DFT-r2SCAN predicts that TiYB4 (Immm, orthorhombic) (fixed YZrB4 cell) has a density of states N(E) averaged over approximately E_F ± 0.2 eV of 0.256 states/eV per atom, a direction-averaged Drude plasma frequency of 4.578 eV and a bulk resistivity × MFP, directional mean of 13.87 10⁻¹⁶ Ω m².